EtCOOH adsorbed on bare Ru(0001), molecular adsorption, coverage 0.99 nm⁻²
functional: r2SCAN+rVV10
sum of the net atomic Bader charges over the adsorbate: -0.04 e
work function shift upon adsorption: -1.02 eV

Mo(N(CH3)2)4 adsorbed on Mo(110) precovered with 9.1 C per nm², cell cross-section 1.75 nm^2
functional: rev-vdW-DF2
remark: the surface itself rearranges; the layer rearranges into a lower form than its reference; it may split as it lands; the layer has a lower arrangement that the search missed; may include a further rebuilding of the surface
Bader net charge Q_ads: -0.25 e
adsorbate-induced work function change: -1.35 eV
wavenumber of the stiffest harmonic adsorbate mode: 3107 cm-1